Simulation summary

| formula | case | method | remark | result |
|---|---|---|---|---|
| O vacancy occupied by two H in amorphous In-Zn oxide with In:Zn = 1:5 | per-site values, averaged | HISS | a learned potential made the glass; not checked against measurements; a larger cell would probably lower r2SCAN's barrier at most sites | minimum single-hop activation energy for 2 M–H → M–H + OH (q = 0) 1.47 eV |
| interstitial molecular H2 in amorphous In-Ga-Zn-O with In:Ga:Zn of 2:1:1 | mean of void-adjacent sites | HISS | a learned potential made the glass; not checked against measurements | lowest single-hop barrier for H2 dissociation into a metal-bound H and a hydroxyl in charge state 0 0.66 eV; lowest single-jump migration energy Em of H2 (charge 0) 1.01 eV |
| an O vacancy holding one H in amorphous In-Ga-Zn oxide (In:Ga:Zn = 3:2:1) | mean over 4 sites with 2 In + 1 Ga + 1 Zn around the site | HSE06 | a learned potential made the glass; not checked against measurements; in r2SCAN it would probably ionise first at some sites | ΔE‡ of the lowest-barrier hop from H on metal to hydroxyl, defect charge +1 1.77 eV |
| O vacancy filled by one H in amorphous InGaZnO4 | averaged over 5 sites with Ga2Zn1 surroundings | HSE06 | a learned potential made the glass; not checked against measurements; in r2SCAN it would probably ionise first at some sites | ΔE‡ of the lowest-barrier hop from H on metal to hydroxyl, defect charge +1 1.76 eV |
| an O vacancy holding two H in amorphous In-Ga-Zn oxide (In:Ga:Zn = 1:2:1) | mean over sites | DD-PBE0 | a learned potential made the glass; not checked against measurements; a larger cell would probably lower r2SCAN's barrier at some sites | lowest activation energy Ea for forming H2 from two metal–hydrogen bonds in one step (charge 0) 1.32 eV |
| interstitial H in amorphous In-Ga oxide (In:Ga = 3:1) | mean over sites | HSE06 | a learned potential made the glass; not checked against measurements | minimum single-hop proton migration barrier to another O, q = +1 0.56 eV |
| H interstitial in amorphous In-Ga-Zn-O (In:Ga:Zn = 1:3:2) | averaged over 3 sites with In1Ga1 surroundings | HSE06 | a learned potential made the glass; not checked against measurements; in r2SCAN it would probably ionise first at some sites; a larger cell would probably lower r2SCAN's barrier at some sites | ΔE‡ of the lowest-barrier hop from H on metal to hydroxyl, defect charge -1 0.89 eV |
| V_O filled by two H in amorphous In-Ga-Zn-O, In:Ga:Zn = 5:1:6 | per-site values, averaged | HSE06 (relaxed in HSE06) | a learned potential made the glass; not checked against measurements | Ea,min of a single metal-to-metal H hop, q = 0 0.70 eV |